When 2H-phase MoSe2 (P63/mmc) with 12.5% substitution of V for Mo (dopant density 2.0×10²¹ cm⁻³) (bulk layered crystal, periodic array of neutral dopants, at the undoped r2SCAN+rVV10 lattice, no spin-orbit coupling) is calculated with TASK on r²SCAN+rVV10 geometries (remark: not checked against measurements), the mean energy of the minority-spin V d level in the conduction band (above the valence band edge) is 2.19 eV, the bottom of the minority-spin V d level in the conduction band (above the valence band edge) is 1.75 eV, the top of the minority-spin V d level in the conduction band (above the valence band edge) is 2.55 eV, the filling of the minority-spin V d level in the conduction band is 0.0 % and the share on V of the minority-spin V d level in the conduction band is 39 %.